Calculations on tetragonal Cs2MoOBr5 (I4mm, no. 107) ((001) biaxial strain, ε = -1.5%) with PBEsol+U yield a largest spin moment on one atom of 0.961 μB.
Calculations on rhombohedral NiSnF6 (R-3, no. 148) (pressure: 10 GPa) with HSEsol yield a largest spin moment on one atom of 1.783 μB.
Calculations on α-O (C2/m, no. 12) (pressure: 4.5 GPa) with r2SCAN+D3(BJ)+SOC yield a largest spin moment on one atom of 0.831 μB and a largest orbital moment on one atom, in size of 0.001 μB.
Calculations on tetragonal SrCuCl4 (I4/mcm, no. 140) with DFT (LDA) (remark: not the ground state) yield a largest spin moment on one atom of 0.000 μB.
With DFT (LDA), we obtain for MgV2Te4 (C2/m) a largest spin moment on one atom of 1.922 μB.
With MS0, we obtain for 2H-VSe2 a largest spin moment on one atom of 1.123 μB.
With LAK, we obtain for tetragonal MnTe (I-4m2, no. 119) a largest spin moment on one atom of 4.388 μB. Experiment gives MnTe (NiAs type, P63/mmc) an ordered moment of 5 μB (for Mn).
With v2-sregTM, we obtain for Sr2CoZnO2Se2 (P3m1) (remark: not the ground state) a largest spin moment on one atom of 2.440 μB.
With HISS, we obtain for rhombohedral EuOF (R-3m, no. 166) a largest spin moment on one atom of 5.949 μB.
With HISS, we obtain for monoclinic VSeBr (P21/m, no. 11) (pressure: 6 GPa) a largest spin moment on one atom of 2.069 μB.
With LAK, we obtain for Na2LiFe3O6 (C2/m) a largest spin moment on one atom of 4.147 μB.
With DFT-r2SCAN, we obtain for Cs2KCuF6 (Fm-3m) (-1.6% biaxial strain in the (111) plane) a largest spin moment on one atom of 1.228 μB, an energy relative to the unstrained cell of 1.890 meV/atom and a mean in-plane stress, positive in tension of -1.073 GPa.